- am-HfO$_{2}$ with a surface OH concentration of 6.7 per nm², surface Hf atom (bonded to 6 O, and to S of the adsorbate; 3.3 Å below the adsorbate-free surface's top heavy atom) beside intact adsorbed PhSH, surface concentration Γ = 0.84 nm⁻²: r2SCAN ΔSCF on r2SCAN+rVV10 geometries (remark: its lab check passed, but had no case like this; one small patch, and a learned potential made the glass; less sure for a transition metal in a compound) core-level Hf 4f7/2 binding-energy shift (relative to the substrate's own line) 0.24 eV, initial-state part of the Hf 4f7/2 shift (relative to the substrate's own line) 0.22 eV, final-state (screening) part of the Hf 4f7/2 shift (relative to the substrate's own line) 0.02 eV